| formula | space group | functional | result | observed |
|---|---|---|---|---|
| orthorhombic aluminum titanium oxide (AlTiO3) | No. 62 | r2SCAN+U | ρ 4.54 g/cm3; energy relative to competing phases 66 meV per atom | - |
| tetragonal potassium platinum zinc oxide (K2PtZnO) | No. 107 | r²SCAN | ρ 4.40 g/cm3; energy relative to competing phases 457 meV per atom; E_coh per atom 2.83 eV/atom | - |
| tetragonal strontium gold oxide (SrAu2O4) | No. 88 | r²SCAN | ρ 9.21 g/cm3; energy relative to competing phases -220 meV per atom; E_coh per atom 4.10 eV/atom | - |
| hexagonal titanium(IV) carbide | No. 194 | r²SCAN | ρ 4.81 g/cm3; E_coh per atom 6.98 eV/atom; density of states at the Fermi energy 0.21 per eV per atom | TiC (Fm-3m): density = 4.9 g/cm³ (whisker); TiC (NaCl type, Fm-3m): cohesive energy = 7.33 eV per atom |
| monoclinic potassium thallium oxide (KTlO) | No. 12 | r2SCAN+rVV10 | ρ 6.33 g/cm3; energy relative to competing phases -95 meV per atom; E_coh per atom 3.17 eV/atom | - |
| rhombohedral sodium barium strontium hydride (Na2BaSrH6) | No. 146 | r²SCAN | ρ 2.94 g/cm3; E_coh per atom 2.45 eV/atom | - |
| tetragonal LaLuO2I2 | No. 99 | r2SCAN+D4 | ρ 6.67 g/cm3; energy relative to competing phases 39 meV per atom | - |
| orthorhombic SrCu2SiSe4 | No. 23 | r²SCAN | ρ 4.92 g/cm3; energy relative to competing phases 39 meV per atom; E_coh per atom 3.89 eV/atom | - |
| LaIr2B2 | I4/mmm | PBE | ρ 11.51 g/cm3; energy relative to competing phases 78 meV per atom; E_coh per atom 6.95 eV/atom; density of states at the Fermi energy 0.32 per eV per atom | - |
| K2CuBAs2 | Cmcm | r²SCAN | ρ 2.80 g/cm3; E_coh per atom 3.15 eV/atom | - |
| tetragonal rubidium tin telluride (Rb2SnTe5) | No. 140 | r2SCAN+rVV10 | ρ 5.27 g/cm3; energy relative to competing phases -25 meV per atom; E_coh per atom 2.87 eV/atom | Rb2SnTe5 (tetragonal): density = 5.31 g/cm³ (X-ray density) |
| lautite (CuAsS) | - | r²SCAN | ρ 4.90 g/cm3; energy relative to competing phases -12 meV per atom; E_coh per atom 3.48 eV/atom | CuAsS (lautite, Pna21): density = 4.9 g/cm³ |
| orthorhombic rubidium chloride (RbCl3) | No. 62 | r2SCAN+rVV10 | ρ 2.75 g/cm3; energy relative to competing phases -39 meV per atom; E_coh per atom 2.49 eV/atom | - |
| Cs2TlBiF6 | I4/m | r2SCAN+rVV10 | ρ 5.89 g/cm3; E_coh per atom 3.83 eV/atom | - |
| orthorhombic Y3Pt2Ge2Sb | No. 63 | r²SCAN | ρ 8.89 g/cm3; E_coh per atom 5.43 eV/atom; density of states at the Fermi energy 0.456 per eV per atom | - |
| Cs3PdH | Pm-3m | r²SCAN | ρ 4.35 g/cm3; energy relative to competing phases 152 meV per atom; E_coh per atom 1.72 eV/atom | - |
| hexagonal intermetallic BaPd2 | No. 194 | r²SCAN | ρ 8.94 g/cm3; energy relative to competing phases 49 meV per atom; E_coh per atom 4.01 eV/atom; density of states at the Fermi energy 0.10 per eV per atom | - |
| hexagonal ytterbium zinc germanide (YbZnGe) | No. 186 | r²SCAN | ρ 8.66 g/cm3; energy relative to competing phases -42 meV per atom; E_coh per atom 3.11 eV/atom; density of states at the Fermi energy 0.29 per eV per atom | - |
| Ti2BC | P-3m1 | r²SCAN | ρ 4.60 g/cm3; energy relative to competing phases 47 meV per atom; E_coh per atom 6.73 eV/atom; density of states at the Fermi energy 0.46 per eV per atom | - |
| orthorhombic intermetallic Cu7Al2Sn | No. 38 | r²SCAN | ρ 7.85 g/cm3; energy relative to competing phases 52 meV per atom; E_coh per atom 3.88 eV/atom; density of states at the Fermi energy 0.27 per eV per atom | - |
| orthorhombic cesium yttrium zinc selenide (CsYZnSe3) | No. 63 | r²SCAN | ρ 4.75 g/cm3; energy relative to competing phases -32 meV per atom; E_coh per atom 3.98 eV/atom | density = 4.864 g/cm³ (orthorhombic, 153 K, calculated from lattice parameters, X-ray) |
| NbMoB2 | Amm2 | r²SCAN | ρ 8.07 g/cm3; energy relative to competing phases -6 meV per atom; E_coh per atom 6.80 eV/atom; density of states at the Fermi energy 0.39 per eV per atom | - |
| cubic lanthanum nitride (La4N3) | No. 221 | PBEsol | ρ 7.00 g/cm3; density of states at the Fermi energy 0.38 per eV per atom | - |
| orthorhombic intermetallic NaAuAl | No. 62 | r²SCAN | ρ 6.88 g/cm3; E_coh per atom 3.10 eV/atom; density of states at the Fermi energy 0.34 per eV per atom | - |